When *MoCl5 → *MoCl4 + *Cl on Mo(110) predosed with zinc to 14.3 atoms nm⁻² (surface cell area 1.12 nm²) is calculated with RPBE//rev-vdW-DF2, the transition-state energy relative to the adsorbed reactant is 0.22 eV and the ETS relative to the gas-phase reactant is -1.06 eV.